Computed values

With r2SCAN on r2SCAN+rVV10 geometries, we obtain for one Xe atom in densified vitreous SiO2 (at one cell's limiting aperture, a ring window of 7 Si and 7 O atoms, centered 1.89 Å from the closest atom of the undeformed glass, nearest contact Xe–O 2.73 Å) (remark: not checked against measurements; the glass is a bond-switching model) a permeation energy barrier ΔE_perm (top of the easiest pathway through the glass, with the free gas as zero) of 5.05 eV and an energy barrier for diffusion along the easiest path through the glass (highest point minus lowest-energy site) of 3.91 eV.